First-principles data

Q: What does r2SCAN+rVV10 give for NiAl₂S₄ (No. 166)?
A: The shortest Al–S bond length is 2.17 Å and the shortest Ni–S bond length is 2.41 Å.

Task: estimate the DFT (r2SCAN) result for TiNi₉Al₂ (No. 123).
Answer: shortest Ni–Al bond length 2.48 Å, nearest-neighbour spacing d(Ni–Ni) 2.49 Å and shortest Ti–Ni bond length 2.51 Å

Q: What does DFT (r2SCAN) give for LaYIr2Ga4 (Amm2)?
A: The shortest Ir–Ga bond length is 2.56 Å, the shortest La–Ir bond length is 2.86 Å and the shortest Y–Ir bond length is 2.92 Å.

Task: estimate the DFT (r2SCAN) result for CaGa2SiO6 (C2/c).
Answer: shortest Si–O bond length 1.61 Å, shortest Ga–O bond length 1.82 Å and shortest Ca–O bond length 2.32 Å

Task: estimate the DFT (r2SCAN) result for Ta₃Pd₂ (No. 139).
Answer: shortest Ta–Pd bond length 2.71 Å and nearest-neighbour spacing d(Ta–Ta) 2.86 Å

Task: estimate the DFT (r2SCAN) result for Ti₃Pt₅ (No. 72).
Answer: shortest Ti–Pt bond length 2.61 Å

Task: estimate the DFT (r2SCAN) result for LaPdZn₂In (No. 44).
Answer: shortest Pd–Zn bond length 2.52 Å, shortest Zn–In bond length 2.69 Å, nearest-neighbour spacing d(Zn–Zn) 2.69 Å and shortest La–Pd bond length 3.24 Å

Task: estimate the DFT (r2SCAN) result for CmB₄O₈ (No. 15).
Answer: shortest B–O bond length 1.43 Å and closest curium–oxygen separation 2.35 Å

Q: What does r2SCAN+rVV10 give for Rb₂SrMgI₆ (No. 148)?
A: The shortest Mg–I bond length is 2.92 Å, the shortest Sr–I bond length is 3.23 Å and the shortest Rb–I bond length is 3.63 Å.

Task: estimate the r2SCAN+rVV10 result for Cs₄ZnSb₂ (No. 166).
Answer: shortest Zn–Sb bond length 2.47 Å, shortest Cs–Sb bond length 3.80 Å and shortest Cs–Zn bond length 3.87 Å

Q: What does DFT (r2SCAN) give for BaCuMnS₃ (No. 63)?
A: The shortest Cu–S bond length is 2.28 Å, the shortest Mn–S bond length is 2.51 Å and the shortest Ba–S bond length is 3.19 Å.

Task: estimate the DFT (r2SCAN) result for Zr₃Cu₄Ge₆ (No. 139).
Answer: shortest Cu–Ge bond length 2.38 Å, nearest-neighbour spacing d(Ge–Ge) 2.41 Å and shortest Zr–Ge bond length 2.81 Å

Task: estimate the DFT (r2SCAN) result for LaMgZnGe₂ (No. 119).
Answer: nearest-neighbour spacing d(Ge–Ge) 2.60 Å, shortest Mg–Ge bond length 2.66 Å, shortest Zn–Ge bond length 2.66 Å and shortest La–Ge bond length 3.28 Å

Task: estimate the r2SCAN+U result for YbMnF₆ (No. 2).
Answer: shortest Mn–F bond length 1.87 Å and shortest Yb–F bond length 2.10 Å

Task: estimate the r2SCAN+rVV10 result for PbThCl₁₄ (No. 1).
Answer: nearest-neighbour spacing d(Cl–Cl) 2.00 Å, shortest Pb–Cl bond length 2.40 Å and shortest Th–Cl bond length 2.59 Å

Task: estimate the DFT (r2SCAN) result for ZrAgAu (No. 187).
Answer: shortest Ag–Au bond length 2.73 Å and nearest-neighbour spacing d(Zr–Zr) 2.87 Å